Simulation summary

DFT-PBEsol gives a (0001)-oriented film of Ni$_{6}$Sc$_{2}$Si (film thickness ~11 Å, plane indexed on the ordered lattice) a work function Φ of 4.69 eV.
BEEF-vdW predicts that Ru$_{3}$VTe$_{6}$ [#148] has a density of states within about 0.4 eV of the Fermi energy of 0.577 states/eV per atom.
r²SCAN+D3(BJ) gives a two-dimensional structure of Bi$_{2}$Sb$_{4}$SeTe$_{8}$ [#12] (2 monolayers) an energy of cleavage of 0.32 J m-2.
HSE06+D3 predicts that Ga$_{3}$InTe$_{2}$Se$_{2}$ [#1] has a calculated bandgap energy of 1.03 eV.
DFT-HSE06 predicts that the (010) surface of Mg2Cd3S4Se [Imm2] (8.2 Å film) has a calculated bandgap energy of 2.74 eV.
HSE12 gives the (100) surface of Fe5Ga [Cmmm] (3.9 Å film) a work function Φ of 4.43 eV.
MACE-MPA-0 (machine-learned potential) predicts that neutral antisite gallium on the aluminum sublattice (Ga$_{Al}$) (site 1 of 3) in AlGaO$_{3}$ [#8] (pure-element reservoirs, 30-atom supercell) has a defect formation energy of 3.16 eV.
PBEsol+DMFT gives aluminum incorporated on the nickel sublattice (Al$_{Ni}$) (site 2 of 3) in Ni$_{3}$PdFe$_{5}$Mn [#99] (16.7% Al-doped) a largest paramagnetic-state d-shell local moment at long times of 3.189 μ_B and a maximum instantaneous local moment of a d shell of 3.463 μ_B.
DFT-PBEsol gives Al$_{3}$Co$_{2}$ [#139] a transverse sound velocity v$_{t}$ of the polycrystalline aggregate of 4.005 km/s and a θ$_{D}$ from elastic constants of 578.0 K.
MACE-MPA-0 (machine-learned potential) gives a neutral vacancy on the cadmium sublattice (V$_{Cd}$) (site 1 of 2) in ZnCd$_{3}$S$_{4}$ [#38] (pure-element reservoirs, 32-atom supercell) a defect formation energy of 2.59 eV.
r²SCAN+rVV10+SOC gives a (101) slab of Cu$_{6}$Sr$_{2}$As$_{5}$ [#139] (12.4 Å thin film) (remark: doubtful: it includes the strain energy of another functional's geometry) a surface energy σ of 0.96 J m-2.
DFT-PBEsol gives Al$_{2}$NiY [#63] a ΔH$_{f}$ of -0.66 eV per atom.
DFT-HSE06 predicts that a (11$\bar{2}$0) slab of Nb$_{4}$B$_{2}$SnGe [#187] (4.9 Å thin film) (remark: doubtful: it includes the strain energy of another functional's geometry) has a surface energy σ of 2.59 J m-2.
HSE12 gives BiCuSr [#194] a calculated minimum direct band gap of 0.485 eV.
SevenNet-l3i5 (machine-learned potential) gives neutral antisite tellurium on the thallium sublattice (Te$_{Tl}$) in TlAsTe$_{2}$ [#160] (pure-element reservoirs, 28-atom supercell) a defect formation energy of 0.55 eV.
SCAN+rVV10 predicts that niobium incorporated on the platinum sublattice (Nb$_{Pt}$) in Cu$_{3}$Pt [#221] (substituted fraction x = 1/8) (remark: doubtful: it includes the strain energy of another functional's geometry) has a substitutional energy of 1.52 eV.
DFT-HSE06 gives a (100) slab of ZnMgO$_{2}$ [#129] (7.5 Å thin film) a mean nearest-neighbour (NN) spacing of 2.040 Å, a film thickness t from the outermost nuclear positions of 5.952 Å and a min. internuclear distance of 1.983 Å.
MACE-MPA-0 (machine-learned potential) predicts that a (100) slab of InPd$_{7}$ [#139] (7.8 Å thin film) has a surface energy σ of 1.48 J m-2.
DFT-PBEsol predicts that cobalt incorporated on the iridium sublattice (Co$_{Ir}$) (site 2 of 3) in RhIr$_{2}$W [#38] (substituted fraction x = 1/16) has a density of states within about 0.4 eV of the Fermi energy of 0.624 states/eV per atom.
BEEF-vdW gives Ni$_{3}$GeS$_{4}$ [#121] a density of states within about 0.4 eV of the Fermi energy of 0.765 states/eV per atom.
AM05+U predicts that Bi substituting for Fe (4-fold site) in Fe3O4 [I41/amd] (1 in 12) has a density of states within about 0.4 eV of the Fermi energy of 0.210 states/eV per atom, a degree of spin polarisation around E$_{F}$ of -95.47 %, a total magnetization of the cell of 51 μ_B and a max. atomic spin moment m$_{s}$ of 4.335 μ_B.
r²SCAN+SOC gives the (11-20) surface of Ti2GeN [R-3m] (6.0 Å film) a surface energy σ of 1.86 J m-2.
LC-ωPBE gives a neutral Cl vacancy (next to 2 Mg and 1 V) in MgV2Cl6 [C2/m] (27-atom cell) (remark: not the ground state) a calculated largest E$_{g}$ near the Fermi energy of 7.056 eV, a calculated ε(lowest unoccupied) − ε(highest occupied) of 7.056 eV, a total magnetization of the cell of 19 μ_B and a max. atomic spin moment m$_{s}$ of 2.858 μ_B.
MACE-MPA-0 (machine-learned potential) predicts that Ga$_{2}$CrMn$_{3}$ [#38] has a transverse sound velocity v$_{t}$ of the polycrystalline aggregate of 3.234 km/s and a θ$_{D}$ from elastic constants of 459.7 K.
DFT-HSE06 predicts that Ge substituting for B (site 1 of 2) in InAl3B2As6 [P1] (1 in 4) (remark: doubtful: it includes the strain energy of another functional's geometry) has a substitutional energy of -1.00 eV.
DFT-r2SCAN gives gallium incorporated on the zinc sublattice (Ga$_{Zn}$) in Ni$_{2}$ZnSe$_{4}$ [#141] (substituted fraction x = 1/4) a unit-cell edge length a of 7.228 Å, a c of 10.24 Å, an average distance from the dopant site to its 4 nearest neighbors of 2.446 Å and a relative change in mean atomic volume of 0.540 %.
DFT (LDA) predicts that aluminum incorporated on the silicon sublattice (Al$_{Si}$) in IrMoSi [#62] (substituted fraction x = 1/8) has a density of states within about 0.4 eV of the Fermi energy of 0.699 states/eV per atom.
EAM (force field) gives AlZr$_{4}$ [#87] a G$_{VRH}$ of 21.59 GPa, an E$_{VRH}$ of 59.77 GPa, a stiffness matrix element C11 of 108.1 GPa, a stiffness matrix element C12 of 69.57 GPa, a stiffness matrix element C13 of 80.98 GPa and a stiffness matrix element C33 of 96.20 GPa.
TASK gives a two-dimensional structure of VPO$_{5}$ [#129] (1-layer slab) a harmonic mean of the directional hole effective masses of 1.625 m_e.
DFT-r2SCAN predicts that a (110) slab of MnP-type ZrTe (8.3 Å thin film) has a density of states within about 0.2 eV of the Fermi energy of 0.682 states/eV per atom.
DFT-HSE06 predicts that cobalt incorporated on the nickel sublattice (Co$_{Ni}$) in NiNbB [#189] (substituted fraction x = 1/9) (remark: doubtful: it includes the strain energy of another functional's geometry) has a substitutional energy of -0.21 eV.
MACE-MPA-0 (machine-learned potential) gives Ag$_{2}$Pd$_{5}$La [#139] a G$_{VRH}$ of 33.45 GPa, an E$_{VRH}$ of 90.40 GPa, a stiffness matrix element C11 of 138.4 GPa, a stiffness matrix element C12 of 74.82 GPa, a stiffness matrix element C13 of 90.18 GPa and a stiffness matrix element C33 of 125.1 GPa.